Simulation summary

Within revTPSS, Sn substituting for In in PaRu2In (I4/mmm) (under -0.8% of biaxial strain in the (001) plane, 25% Sn) (remark: doubtful: the average over energy may be far from the value at the Fermi level itself, and can even change the other way) is found to have a near-Fermi-level density of states (DOS, window half-width ≈ 0.4 eV) of 0.992 states/eV per atom. Within PBEsol, ZrCoBC (P4/nmm) (remark: without LO-TO splitting) is found to have a highest phonon wavenumber at q = 0 (without LO–TO splitting) of 1007 1/cm. Ga substituting for Al (4-fold site) in ScNiAl4 (P21/m) (1 in 16) was studied in HSE06, where its near-Fermi-level density of states (DOS, window half-width ≈ 0.4 eV) equals 0.250 states/eV per atom. Within r2SCAN, neutral Ti_Hf (site 3 of 3) in C₄Hf₃Ti₂W₃ (P3m1) (48-site supercell, all Δμ = 0 relative to the elemental phases) (remark: doubtful: the cells may differ in a second way, such as a distortion that only some of them made, so their differences needn't come from the stated change) is found to have a formation energy E_f of -0.13 eV. BiPSr₂Zn (P2₁/m) was studied in SevenNet-0+D3(BJ) (machine-learned potential), where its atomic volume equals 30.3 Å³/atom. Within r2SCAN, the (100) facet of Ga₂I₃ (P2₁/c) (film thickness 12.8 Å) is found to have a CBM depth below vacuum of 3.39 eV. Within r2SCAN, neutral V_Sn in CaSbSn₂ (P4/mmm) (32-site supercell, all Δμ = 0 relative to the elemental phases) is found to have a formation energy E_f of -0.01 eV. Fe₂NiPt₃ (P4/mmm) was studied in PET-OMat-S (machine-learned potential), where its lowest optical-branch frequency at the BZ center (negative for an imaginary mode) equals 62.97 1/cm. The (110) facet of CuMoPt₂ (P4/mmm) (film thickness 3.9 Å) was studied in SOGGA, where its E_vac − E_F equals 5.12 eV. Within MACE-MPA-0 (machine-learned potential), AsBa₃Ca₃P₅ (R3) is found to have an atomic volume of 29.1 Å³/atom. Neutral V_P in CoPSrZn (P4/nmm) (32 atoms/cell) was studied in PBEsol (remark: doubtful), where its net spin magnetic moment per cell equals 0.000 Bohr magnetons. The (100) surface of CaRhNiSi2 (I-4m2) (5.9 Å film) was studied in MS-B86bl, where its E_vac − E_F equals 3.88 eV. A neutral Pd vacancy (next to 5 In and 7 Pd) in Pd2In (C2/m) (36-atom cell, Pd-rich) was studied in HSE06 (remark: doubtful: it includes the strain energy of another functional's geometry), where its formation energy E_f equals 1.43 eV. Within r2SCAN, the (112̄0) facet of Ag₃Cu (R3̄m) (film thickness 12.7 Å) is found to have a surface energy γ of 1.10 J/m2. Within r2SCAN, neutral V_N in N₂OZr₂ (I4/mmm) (25-site supercell, all Δμ = 0 relative to the elemental phases) is found to have a formation energy E_f of 4.13 eV. Within N12-SX, the (112̄0) facet of Cd₃Hg₂SeTe₄ (R3m) (film thickness 9.1 Å) is found to have a computed electronic band gap of 1.71 eV.